Calculated properties

Zr5Pb3P (P6_3/mcm), oxygen-on-phosphorus substitution, 1 in 4 by HSE06 hybrid DFT -> substitution energy E_sub -1.13 eV
Fe3O4 (Amm2), lead-on-iron substitution (site 2 of 2), 1 in 18 by DFT (PBEsol) (remark: doubtful: it relaxed to a cell whose proportions differ from the given one's by over 8%) -> substitution energy E_sub 2.06 eV
AuTlS2 (P4/mbm), silver-on-gold substitution, 1 in 8 by MACE-MPA-0 (machine-learned potential) -> substitution energy E_sub 0.62 eV
MgMoF5 (C2/c), calcium-on-magnesium substitution, 1 in 4 by HSE06 hybrid DFT (remark: not the ground state; doubtful: it includes the strain energy of another functional's geometry) -> substitution energy E_sub -1.38 eV
MgPt5As (P4/mmm), antimony-on-arsenic substitution, 1 in 4 by PET-OMat-S (machine-learned potential) -> substitution energy E_sub 0.20 eV
NaAg2BiBr6 (R3), calcium-on-sodium substitution, 1 in 4 by r2SCAN meta-GGA -> substitution energy E_sub -0.49 eV
Ga2Al4AsSb5 (Pmm2), lead-on-gallium substitution, 1 in 8 by HSE06 hybrid DFT (remark: doubtful: it includes the strain energy of another functional's geometry) -> substitution energy E_sub 1.59 eV
AgTaCl6 (R-3), nickel-on-silver substitution, 1 in 4 by N12 -> substitution energy E_sub 0.70 eV
Sc3Pd2Al3Si (P31m), silver-on-palladium substitution, 1 in 12 by r2SCAN meta-GGA -> substitution energy E_sub 1.58 eV
Ru3Ir (P6_3/mmc), nickel-on-ruthenium substitution, 1 in 18 by HSE06 hybrid DFT -> substitution energy E_sub 0.82 eV
HgZnSe2 (P3m1), gallium-on-zinc substitution (site 4 of 4), 1 in 12 by DFT (PBEsol) -> substitution energy E_sub 0.92 eV
Sn2Ge2Se3Te (Pm), iodine-on-tellurium substitution (3-fold site), 1 in 4 by r2SCAN meta-GGA (remark: doubtful: it includes the strain energy of another functional's geometry) -> substitution energy E_sub 0.51 eV
GaAl5N4P2 (P3m1), arsenic-on-phosphorus substitution (next to 4 Al), 1 in 8 by DFT-LDA (remark: doubtful: it includes the strain energy of another functional's geometry) -> substitution energy E_sub 0.85 eV
Nb6Zn7 (R-3m), W substituting for Nb (15-fold site), 1 in 24 by PET-MAD-S 1.6 (machine-learned potential) -> substitution energy E_sub 0.75 eV
Ruddlesden-Popper Ba2ZrO4 (I4/mmm), calcium-on-zirconium substitution, 1 in 5 by r2SCAN+rVV10 -> substitution energy E_sub 7.40 eV
LaYAuSi3 (Fmmm), zinc-on-gold substitution, 1 in 4 by r2SCAN+SOC (remark: doubtful: it includes the strain energy of another functional's geometry) -> substitution energy E_sub 1.08 eV
Hf4PtPd (P4/mmm), aluminum-on-platinum substitution, 1 in 4 by DFT (PBEsol) -> substitution energy E_sub 1.83 eV
stannite Cu2ZnGeS4 (I-42m), Pt substituting for Zn, 1 in 4 by DFT (PBEsol) -> substitution energy E_sub 1.97 eV
NH4At (P-43m), arsenic-on-nitrogen substitution, 1 in 8 by DFT (PBEsol) -> substitution energy E_sub 3.21 eV
Ga3Al5N7P (P3m1), cadmium-on-aluminum substitution (site 1 of 5), 1 in 15 by DFT (PBEsol) -> substitution energy E_sub 3.47 eV
CsGaP (Immm), germanium-on-phosphorus substitution, 1 in 10 by BEEF-vdW (remark: doubtful: it includes the strain energy of another functional's geometry) -> substitution energy E_sub 1.19 eV
CaTaPd6 (P4/mmm), indium-on-palladium substitution (next to 4 Ca and 8 Pd), 1 in 24 by OFR2 (remark: doubtful: it includes the strain energy of another functional's geometry) -> substitution energy E_sub -0.08 eV
BaAg2BiP (P4/nmm), Mg substituting for Ag (4-fold site), 1 in 16 by r2SCAN meta-GGA (remark: doubtful) -> substitution energy E_sub -1.21 eV
ZnIn2SiO6 (R-3), Sn substituting for Si, 1 in 4 by SCAN (remark: doubtful: it includes the strain energy of another functional's geometry) -> substitution energy E_sub 3.73 eV